PBEsol gives a two-dimensional (2D) nanosheet of ScGeBiTe4 (remark: doubtful) an ionization energy of 5.7 eV.
CHGNet 0.3.0 (machine-learned potential) gives bcc Fe (110) (Im-3m) (4.0 Å thick layer) a surface energy of 1.3 J/m2. As measured, Fe (α (bcc), Im-3m) has a mean surface energy of 2.2 J/m².
HSE06 gives neutral Cu at an interstitial site (Cu_{i}) in rhombohedral MgPbSeTe (R3m) (28 atoms/cell) (remark: doubtful) a net spin moment of the cell of 1 μB.
PBEsol predicts that tetragonal TiRuO4 (I41md) has a lattice constant a of 6.546 Å, a lattice constant c of 5.795 Å, a density of 5.696 g/cm³, a mean distance to the nearest neighbour of 1.912 Å and a shortest distance between two atoms of 1.904 Å.
r2SCAN predicts that orthorhombic HfZrSi2 (100) (Pmn21) (3.8 Å thick layer) has a density of states within about 0.2 eV of the Fermi level of 0.465 states/eV per atom.
PBE gives a neutral Hf-on-Zr antisite in Hf3ZrC4 (Pmmm) (32-atom cell) (remark: doubtful) a density of states within about 0.4 eV of the Fermi level of 0.145 states/eV per atom.
WC gives Nb2MoCN2 (P-6m2) a density of states within about 0.4 eV of the Fermi level of 0.306 states/eV per atom.
PBEsol predicts that a thin film exposing the (100) face of ThCo2As2 (~8 Å thick, indexed on the ordered crystal's axes, outermost Co replaced by Ni) has a density of states within about 0.2 eV of the Fermi level of 0.679 states/eV per atom, a spin polarisation near the Fermi level of 7.97 % and a largest spin moment on one atom of 0.319 μB.
PBEsol predicts that monoclinic Al5AsSbP3 (Pm) has a mean distance from Sb to its 4 nearest neighbours of 2.589 Å and a mean distance from P to its 4 nearest neighbours of 2.400 Å.
PBEsol gives cubic Sc2PtZn (110) (Fm-3m) (9.3 Å thick layer) a calculated band gap of 0.0 eV.
PBEsol gives monoclinic In2GaAlP4 (010) (Cm) (10.0 Å thick layer) a mean distance to the nearest neighbour of 2.387 Å, a distance between the film's outermost nuclei of 8.637 Å and a shortest distance between two atoms of 2.302 Å.
PBEsol predicts that a neutral In-on-Sb antisite in In2Al2As3Sb (R3m) (32-atom cell, from the pure elements) has a defect formation energy of 0.8 eV.
HSE06 gives monoclinic BiSb3Se3Te3 (Cm) a calculated smallest direct gap of 0.361 eV.
LDA gives a Pb substitutional on Ge (Pb_{Ge}) in tetragonal MoGeSi (I4mm) (1 out of 9) (remark: doubtful: it includes the strain energy of another functional's geometry) a substitution energy of 2.5 eV.
HSE06@PBE predicts that a two-dimensional (2D) nanosheet of trigonal Ga2SeS (P-3m1) (4 layers thick) has a calculated smallest direct gap of 2.248 eV.
PET-OMat-S (machine-learned potential) predicts that an Al substitutional on Ge (Al_{Ge}) (next to 4 Ge) in cubic SiGe7 (P-43m) (1 out of 56) has a substitution energy of 0.2 eV.
PBE gives Ge3C (P-6m2) a density of states within about 0.2 eV of the Fermi level of 0.257 states/eV per atom.
PBE predicts that a Sb substitutional on W (Sb_{W}) in hexagonal WMoS2Se2 (P-6m2) (1 out of 4) (remark: doubtful: it includes the strain energy of another functional's geometry) has a substitution energy of 4.8 eV.
r2SCAN predicts that the (001) surface of In2O3 (C2/c) (10.6 Å film) (remark: doubtful: it includes the strain energy of another functional's geometry) has a surface energy of 1.0 J/m2.
PET-OMAD-S (machine-learned potential) gives a neutral Sn monovacancy (V_{Sn}) in orthorhombic Sn2CSi5 (Cmm2) (32-atom cell, chemical potentials of the pure elements) a defect formation energy of 1.6 eV.
PBEsol predicts that hexagonal Co3Ge2 (11-20) (P-6m2) (7.8 Å thick layer) has a surface energy of 1.7 J/m2.
PBEsol gives monoclinic Mn2V2O7 (110) (C2/m) (5.0 Å thick layer) an electron affinity of 4.9 eV. As measured, Mn2V2O7 (phase not stated) has an electron affinity of 3.9 eV (intrinsically n-doped film, UPS and optical gap).
MACE-MPA-0+D3(BJ) (machine-learned potential) predicts that a two-dimensional (2D) nanosheet of monoclinic Bi2InSbTe6 (Pm) (1-layer) has an energy of formation of -0.1 eV/atom.
LDA gives cubic TiSiO4 (F-43m) a calculated widest gap near the Fermi level of 4.032 eV and a calculated gap between filled and empty levels of 4.032 eV.